Simulation summary

Calculations on one He atom in BSG (Si30B8O72, B:Si = 4:15) (energetically preferred site in one glass model, centered 3.28 Å from the nearest atom of the unperturbed network, closest approach He–O at 3.28 Å, guest at rest) with r2SCAN+rVV10 (remark: the glass is a bond-switching model) yield a He Bader charge of 0.00 e, a max. glass-atom displacement of 0.02 Å and a strain energy stored in the glass of 0.00 eV.
Calculations on the band of the N-C stretch of CH3 bonded to N (mixed with the C-C stretch of CH3 bonded to C; the lower in wavenumber of 2 such; 3 modes per cell) at the reacting site after the step Hf(NEtMe)4 → Hf(NEtMe)3* + NEtMe* on bare buckled-dimer Si(100)-p(2×2) surface (in-plane cell area of 1.2 nm²) with rev-vdW-DF2 (remark: the product may have lower forms) yield a harmonic vibrational frequency (intensity-weighted average) of 972 cm-1.
With r²SCAN, we obtain for a Ga atom (neighbours O at 1.86, 1.88, 1.93 and 2.17 Å; H at 1.63 Å; nearest metal Zn at 2.89 Å; 1.63 Å from the defect) at an O vacancy holding one H (charge -1; as H on metal; the missing O was bonded to 1 In, 1 Ga and 2 Zn; nearest metals Zn at 1.6 Å, Zn at 1.8 Å, Ga at 2.2 Å, In at 2.3 Å and Zn at 2.6 Å) in non-crystalline In–Ga–Zn oxide with [In]:[Ga]:[Zn] = 1:3:6 (remark: not checked against measurements; a learned potential made the glass; it may ionize in a larger cell; metals trap two of the electrons, and in HSE06 such forms are almost never as stable as charge +1; without the cell's charged background, about 0.2 eV higher per unit of positive charge; with the core hole its sign may differ) an initial-state Ga 1s core-level binding energy shift relative to the Ga average in the defect-free film of -0.06 eV and a Ga 1s BE shift (initial state only, same atom, defective minus pristine) of 0.01 eV.
Calculations on Li on Ir's site in IrO2 in P42/mnm (rich limits set by the pure elements or spontaneous vacancies, ignoring other compounds) with PBEsol on r2SCAN geometries (remark: not checked against measurements) yield a heat of solution of bulk lithium at the Ir-rich limit of -1.61 eV and a heat of solution of bulk lithium at the O-rich limit of -4.26 eV.
With RPBE on r2SCAN geometries, we obtain for Be dissolved in Re in P6_3/mmc, No. 194 (remark: the same calculation in r2SCAN missed its lab check on differences between solutes) an activation energy for vacancy-mediated diffusion at equilibrium, referenced to the most stable site of 4.42 eV.
With PBEsol ΔSCF on r2SCAN+rVV10 geometries, we obtain for a surface Ti atom (bonded to 5 O, and to F of the adsorbate; 1.7 Å below the adsorbate-free surface's top heavy atom; Ti-O 1.89 to 2.03 Å, Ti-adsorbate F 2.07 Å) beside intact adsorbed MoF6 on hydroxylated anatase TiO2(001) at a terminal OH coverage of 4.7 nm⁻² (surface concentration Γ = 0.78 nm⁻²) (remark: its lab check passed, but had no case like this; the real surface's full reconstruction is left out; its calibration, in a metal, may not carry over; at best metastable, as a reacted form is lower; less sure for a transition metal in a compound) a Ti 2p3/2 binding energy (referenced to the vacuum level of the adsorbate-free surface, calibrated to one measured line) of 463.31 eV.
With PBEsol on HSE06 geometries, we obtain for hafnium replacing aluminum paired with scandium replacing aluminum in 2H-AlN (charge 0, spin 1/2, about C1 symmetry, nucleus: Sc with 4 N at 2.05 to 2.11 Å, part of the defect and with the most spin) (remark: transition-metal guests' couplings missed their lab check; the orbital term is left out, and may be large) a Fermi contact hyperfine coupling of ⁴⁵Sc of 19.0 MHz and an axial ⁴⁵Sc HFC parameter b (A_∥ = A_iso + 2b) of 29.3 MHz.
With r2SCAN on r2SCAN+rVV10 geometries, we obtain for reacted Hf(NEt2)4 (split into C12H30HfN3 (on O) and C4H10N (on Mo)) on Mo(110)-(2×1) with 0.5 ML of O in threefold hollow sites (surface concentration Γ = 0.55 nm⁻²) (remark: other products may be lower) a work function with the adsorbate present of 3.92 eV.
With r²SCAN, we obtain for boron replacing silicon paired with interstitial sodium in quartz (SiO2) in P3_221, No. 154 (most stable configuration of each charge state) (remark: the supercell may bias an open shell's anisotropy; not checked against measurements) a lowest eigenvalue of the elastic dipole tensor in charge state +1, with the Fermi level at the VBM (positive for lattice expansion) of -4.1 eV, an intermediate principal value of the elastic dipole tensor (positive = expansive) for charge state +1, Fermi level at the VBM of -0.7 eV and a largest elastic dipole eigenvalue at charge +1, Fermi energy at the valence-band maximum (positive if the lattice expands) of 9.9 eV.
With ωB97M-V/SMD//B3LYP-D4, we obtain for the reaction of the OH⁻ anion with SiF3–Ge(GeH3)3 (model compound for SiGe) that cleaves the Si–Ge linkage in water (3 added explicit waters, c(etchant) = 1 mol/L, along the associative path) (remark: this method missed its lab check) a Gibbs free energy of the first intermediate (adduct) relative to the separated reactants at 25 °C of -67.3 kJ mol⁻¹, a ΔG of TS2 vs. separated reactants (Si–Ge cleavage, 25 °C) of -46.2 kJ mol⁻¹, a second-intermediate free energy referenced to the free reactants (bond broken, entering group bonded to the centre, 25 °C) of -49.8 kJ mol⁻¹, a G(TS3, Si-O forming) − G(separated reactants) at 25 °C of -47.5 kJ mol⁻¹, a ΔG(isolated reactants → IM3) at 25 °C (bond broken and new group on the center in IM3) of -60.1 kJ mol⁻¹ and a ΔG(isolated reactants → H-transfer TS4) at 25 °C of -49.0 kJ mol⁻¹.
With LAK on r2SCAN geometries, we obtain for an O atom (bonded to 1 Ga and 2 Zn at 1.86 to 1.95 Å) in amorphous oxide of Ga and Zn in the atomic ratio 1:2 (pristine, quenched model 4) (remark: such values missed their lab check; a learned potential made the glass) an oxygen-17 quadrupolar coupling C_Q of 4.04 MHz.
With r²SCAN, we obtain for an isolated [100] nanowire with a diameter of 1.08 nm, made of Al1 Sc1 in Pm-3m, No. 221 (16 atoms per unit cell, composition Al8Sc8) (remark: magnetic here, unlike the bulk, perhaps spuriously; functionals differ widely on its moments; its moments gain little, and may vanish with more k-points) an electronic density of states at the Fermi energy, N(E_F) of 0.450 states/(eV atom).
With RPBE, we obtain for a single tin atom on the (100) face of tungsten (remark: the same calculation in r2SCAN+rVV10 missed its lab check on barriers) an E_d (hopping, easiest direction) of 1.022 eV, a hopping diffusion barrier E_hop along the next-easiest direction after the easiest of 1.289 eV and an activation barrier for atomic exchange between the adatom and the surface layer of 1.579 eV.
Calculations on diffusion of carbon along the Σ3 (112)[1-10] symmetrical tilt grain boundary in face-centered cubic iridium with PBEsol (remark: the same calculation in r2SCAN missed its lab check) yield a segregation energy from the energetically most favorable site in bulk iridium (negative if exothermic) of -1.11 eV.
Calculations on antimony replacing zinc in wurtzite ZnO in P6_3mc, No. 186 (total spin moment of 1 μB in the +2 charge state and 0 μB in the +1 charge state) with HISS (remark: one charge is never the lowest (negative U); such values missed their lab check) yield a photoluminescence linewidth at 0 K for recombination of a conduction-band electron with the defect in charge state +2 of 0.33 eV and an emission FWHM at 0 K for hole capture in charge state +1 of 0.42 eV.
With r2SCAN with HSE06 band edges, we obtain for interstitial ruthenium in ordered In0.25Al0.75As in P-43m, No. 215 (atomically ordered alloy) (remark: a lower state may be missing) a q_max (stable charge states) of 2 e.